formula, space group, system, functional, remark, result
PdIrTi2Si4, Pm, +0.75% [010] uniaxial strain, PET-OMat-S (machine-learned potential), -, strain-induced change in total energy 0.285 meV atom⁻¹; longitudinal stress in uniaxial tension (+) or compression (−) 0.721 GPa
In3GaSe2S2, P3m1, -2.4% biaxial strain in the (0001) plane, PET-OMat-S+D3(BJ) (machine-learned potential), -, "strain-induced change in total energy 8.960 meV atom⁻¹; average in-plane normal stress (+ tensile, − compressive) -2.354 GPa"
antiperovskite PdFe3N, -, -, BLYP, -, mean density of states in a window of roughly ±0.2 eV centred on EF 0.837 states/eV per atom; spin polarization near the Fermi level -73.66 %; maximum site-projected spin moment 2.515 Bohr magnetons
β-ZnNi, Pm-3m, -, r2SCAN meta-GGA, without LO-TO splitting, top zone-centre optical mode 250 1/cm